DFT results

1. Rb3NdTm2Se6 (space group C2/m): r2SCAN+rVV10 electron effective mass 0.52 electron masses
2. tetragonal LaAcCuO4 (space group No. 107): r²SCAN electron effective mass 1.60 electron masses